Within r²SCAN+rVV10, SiMe3F adsorbed on bare Ru(0001) (coverage 0.99 per nm², intact) (remark: at best metastable, as a reacted form is lower in r2SCAN+rVV10) is found to have a net atoms-in-molecules (Bader) charge on the adsorbate of -0.05 e and a change in work function on adsorption (ΔΦ) of -1.05 eV.
ZrCl$_4$/c-TaN(100), clean surface, distorted (adsorbed as the whole molecule, 0.65 per square nanometre) was studied in r²SCAN+rVV10 (remark: the thin slab distorts; the surface is metastable, as it has a lower form), where its net atoms-in-molecules (Bader) charge on the adsorbate equals -0.94 e and its change in work function on adsorption (ΔΦ) equals 0.33 eV.
Ta(cyclo[CCHCHCHCH])Cp adsorbed on Si-terminated TaSi2(10-12) was studied in rev-vdW-DF2, where its net QTAIM charge on the adsorbate equals -0.28 e, its ΔΦ upon adsorption (1 adsorbate per 2.04 nm²) equals -0.71 eV and its maximum harmonic vibrational wavenumber of the adsorbate equals 3155 1/cm.
SiHCl3 adsorbed on hydroxylated anatase TiO2(001), with 4.7 terminal OH per nm² (coverage 0.78 per nm², intact) was studied in r²SCAN+rVV10 (remark: distant slab atoms move, so it may depend on the cell's size; the real surface's reconstruction is left out), where its net atoms-in-molecules (Bader) charge on the adsorbate equals 0.15 e and its adsorption-induced vacuum level shift equals 0.09 eV.
CNH$_2$ on the (110) surface of tungsten was studied in rev-vdW-DF2, where its net QTAIM charge on the adsorbate equals -0.87 e, its ΔΦ upon adsorption (1 adsorbate per 1.14 nm²) equals -0.57 eV and its maximum harmonic vibrational wavenumber of the adsorbate equals 3419 1/cm.
Within rev-vdW-DF2, Mo(PF3)3 adsorbed on Si-terminated tetragonal MoSi2(112) is found to have a net QTAIM charge on the adsorbate of -0.19 e, a ΔΦ upon adsorption (1 adsorbate per 1.65 nm²) of 0.34 eV and a maximum harmonic vibrational wavenumber of the adsorbate of 858 1/cm.
CHOH adsorbed on Mo(110) precovered with 5.3 Br per nm² (1.12 nm² cell) was studied in rev-vdW-DF2 (remark: the layer rearranges into a higher form than its reference, and a lower one may exist; an adsorbed state may be short-lived), where its net QTAIM charge on the adsorbate equals -0.65 e, its ΔΦ$_{ads}$ equals 0.05 eV and its maximum harmonic vibrational wavenumber of the adsorbate equals 3577 1/cm.
Within r²SCAN+rVV10, NH$_2$/a-SiO$_2$ with 4.1 surface Si-CH$_3$ groups per nm² (adsorbed as the whole molecule, 0.69 per square nanometre) (remark: one small patch, and a learned potential made the glass) is found to have a net atoms-in-molecules (Bader) charge on the adsorbate of 0.00 e, an adsorption-induced vacuum level shift of 0.19 eV and a size of the Hirshfeld-partitioned spin moment on the adsorbed species of 0.95 μ_B.
EtOH adsorbed on bare TiN(111), ending in Ti (adsorbed as the whole molecule, 1.08 per square nanometre) was studied in r²SCAN+rVV10 (remark: the slab's magnetism is unchecked; the slab's magnetism is probably much exaggerated; at best metastable, as a reacted form is lower in r2SCAN+rVV10), where its net atoms-in-molecules (Bader) charge on the adsorbate equals -0.16 e, its change in work function on adsorption (ΔΦ) equals -1.05 eV and its size of the Hirshfeld-partitioned spin moment on the adsorbed species equals 0.08 μ_B.
HfCl$_4$ adsorbed on freestanding monolayer h-BN (adsorbed as the whole molecule, 0.74 per square nanometre) was studied in r²SCAN+rVV10, where its net atoms-in-molecules (Bader) charge on the adsorbate equals 0.00 e and its adsorption-induced vacuum level shift equals 0.05 eV.
Within r²SCAN+rVV10, acetylacetone (enol) adsorbed on amorphous Al2O3 with 7.2 F per nm² (adsorbed as the whole molecule, 0.90 per square nanometre) (remark: one small patch, and a learned potential made the glass; the surface is metastable, as it has a lower form) is found to have a net atoms-in-molecules (Bader) charge on the adsorbate of 0.02 e and an adsorption-induced vacuum level shift of -1.28 eV.
Within r²SCAN+rVV10, SiH$_2$Cl$_2$/(2×2)-O/Ir(111) with a quarter monolayer of fcc-site O (adsorbed as the whole molecule, 0.98 per square nanometre) (remark: at best metastable, as a reacted form is lower in r2SCAN+rVV10) is found to have a net atoms-in-molecules (Bader) charge on the adsorbate of 0.14 e and a change in work function on adsorption (ΔΦ) of -0.60 eV.
Within r²SCAN+rVV10, adsorbed CF$_4$ on unpassivated Ge(100) with a p(2×2) buckled-dimer reconstruction (adsorbed as the whole molecule, 0.78 per square nanometre) is found to have a net atoms-in-molecules (Bader) charge on the adsorbate of -0.05 e and an adsorption-induced vacuum level shift of -0.07 eV.
CN adsorbed on the Co/Si termination of CoSi(100) was studied in rev-vdW-DF2, where its net QTAIM charge on the adsorbate equals -0.96 e, its ΔΦ upon adsorption (1 adsorbate per 1.17 nm²) equals 0.36 eV and its maximum harmonic vibrational wavenumber of the adsorbate equals 1763 1/cm.
acac adsorbed on Ru/Si-terminated CsCl-type RuSi(110) (acac: acetylacetonate) was studied in rev-vdW-DF2, where its net QTAIM charge on the adsorbate equals -0.98 e, its ΔΦ upon adsorption (1 adsorbate per 0.97 nm²) equals -1.05 eV and its maximum harmonic vibrational wavenumber of the adsorbate equals 3060 1/cm.
Within r²SCAN+rVV10, AlEt3 adsorbed on Si(100)-(2×1), with one OH and one H on each dimer, and every OH on the same side of the row (adsorbed as the whole molecule, 0.85 per square nanometre) is found to have a net atoms-in-molecules (Bader) charge on the adsorbate of 0.02 e and an adsorption-induced vacuum level shift of 0.59 eV.
Within rev-vdW-DF2, Zn(acac) adsorbed on Co(0001) (acac: acetylacetonate) (remark: some starts fell apart, so it may be short-lived) is found to have a net QTAIM charge on the adsorbate of -0.02 e, a ΔΦ upon adsorption (1 adsorbate per 0.85 nm²) of -1.35 eV and a maximum harmonic vibrational wavenumber of the adsorbate of 3110 1/cm.
RhCl(PF3)2 on the (111) surface of rhodium precovered with 6.4 chlorine atoms per nm² (1.57 nm² cell) was studied in rev-vdW-DF2, where its net QTAIM charge on the adsorbate equals -0.09 e, its ΔΦ$_{ads}$ equals 0.27 eV and its maximum harmonic vibrational wavenumber of the adsorbate equals 854 1/cm.
F/AlN(10$\bar{1}$0) (atomic adsorption, surface precovered with one OH per top Al and one H per top N) (surface coverage 1.08 /nm²) was studied in r²SCAN+rVV10 (remark: the surface is metastable, as it has a lower form; a bond of the surface opens), where its net atoms-in-molecules (Bader) charge on the adsorbate equals -0.90 e, its adsorption-induced vacuum level shift equals -0.17 eV and its size of the Hirshfeld-partitioned spin moment on the adsorbed species equals 0.00 μ_B.
PH3 adsorbed on β-Si3N4(0001) with 6.0 NH2 and 6.0 NH per nm² (coverage 0.67 per nm², intact) was studied in r²SCAN+rVV10, where its net atoms-in-molecules (Bader) charge on the adsorbate equals -0.02 e and its adsorption-induced vacuum level shift equals 0.14 eV.
AlMe3 adsorbed on bare β-Mo2N(001) (adsorbed as the whole molecule, 0.69 per square nanometre) was studied in r²SCAN+rVV10 (remark: the surface is metastable, as it has a lower form), where its net atoms-in-molecules (Bader) charge on the adsorbate equals -0.06 e and its change in work function on adsorption (ΔΦ) equals -0.28 eV.
BH$_3$ on the bare CoSi$_2$(111) surface, terminated by a complete Si-Co-Si trilayer (adsorbed as the whole molecule, 0.91 per square nanometre) was studied in r²SCAN+rVV10, where its net atoms-in-molecules (Bader) charge on the adsorbate equals -0.50 e and its change in work function on adsorption (ΔΦ) equals 0.15 eV.
Within rev-vdW-DF2, CH$_2$CN on the (111) surface of copper is found to have a net QTAIM charge on the adsorbate of -0.43 e, a ΔΦ upon adsorption (1 adsorbate per 0.9 nm²) of -0.21 eV and a maximum harmonic vibrational wavenumber of the adsorbate of 3076 1/cm.
SiMe2(NMe2)2 adsorbed on bare bixbyite Y2O3(111) (adsorbed as the whole molecule, 0.52 per square nanometre) was studied in r²SCAN+rVV10, where its net atoms-in-molecules (Bader) charge on the adsorbate equals -0.03 e and its adsorption-induced vacuum level shift equals -0.61 eV.
SiIOC(CH$_3$)(CHC(CH$_3$)(O)) surface species on Si-terminated NiSi$_2$(111) was studied in rev-vdW-DF2, where its net QTAIM charge on the adsorbate equals -1.19 e, its ΔΦ upon adsorption (1 adsorbate per 1.15 nm²) equals -0.09 eV and its maximum harmonic vibrational wavenumber of the adsorbate equals 3062 1/cm.
CH$_3$C(C)NCHC on the (111) surface of nickel was studied in rev-vdW-DF2, where its net QTAIM charge on the adsorbate equals -0.77 e, its ΔΦ upon adsorption (1 adsorbate per 0.85 nm²) equals -0.19 eV and its maximum harmonic vibrational wavenumber of the adsorbate equals 3032 1/cm.
Within rev-vdW-DF2, HI(ads) on θ-CuAl$_2$(001) (Al-term., 13.7 O/nm² preadsorbed) (in-plane cell area 1.46 nm²) (remark: the surface itself rearranges; the layer rearranges into a lower form than its reference; an adsorbed state may be short-lived; the layer has a lower arrangement that the search missed; may include a further rebuilding of the surface) is found to have a net QTAIM charge on the adsorbate of 0.03 e, a ΔΦ$_{ads}$ of -0.23 eV and a maximum harmonic vibrational wavenumber of the adsorbate of 2079 1/cm.
CH$_3$CH(CH$_2$)CH$_3$ adsorbed on the Al/Sc termination of Al$_3$Sc(111) was studied in rev-vdW-DF2, where its net QTAIM charge on the adsorbate equals -0.74 e, its ΔΦ upon adsorption (1 adsorbate per 1.16 nm²) equals -0.44 eV and its maximum harmonic vibrational wavenumber of the adsorbate equals 3004 1/cm.
Within r²SCAN+rVV10, H$_2$O/diamond(100)-2×1 (bare, symmetric dimers) (adsorbed as the whole molecule, 0.99 per square nanometre) (remark: a lower magnetic state wasn't used; at best metastable, as a reacted form is lower in r2SCAN+rVV10) is found to have a net atoms-in-molecules (Bader) charge on the adsorbate of 0.00 e and an adsorption-induced vacuum level shift of -0.59 eV.
Within r²SCAN+rVV10, SF4 adsorbed on amorphous HfO2 with 6.7 OH per nm² (coverage 0.84 per nm², intact) (remark: one small patch, and a learned potential made the glass) is found to have a net atoms-in-molecules (Bader) charge on the adsorbate of -0.13 e and an adsorption-induced vacuum level shift of 0.02 eV.
SiHBr$_2$ on the Sc/Si-terminated ScSi(010) surface (c < a < b setting) was studied in rev-vdW-DF2 (remark: the program warned about an electronic state; an adsorbate has partly split; some starts fell apart, so it may be short-lived), where its net QTAIM charge on the adsorbate equals -1.19 e, its ΔΦ upon adsorption (1 adsorbate per 1.16 nm²) equals 1.24 eV and its maximum harmonic vibrational wavenumber of the adsorbate equals 1663 1/cm.
Al(EtCp)I adsorbed on Al/Ni-terminated NiAl(110) was studied in rev-vdW-DF2 (remark: some starts fell apart, so it may be short-lived), where its net QTAIM charge on the adsorbate equals 0.28 e, its ΔΦ upon adsorption (1 adsorbate per 0.94 nm²) equals -0.43 eV and its maximum harmonic vibrational wavenumber of the adsorbate equals 3127 1/cm.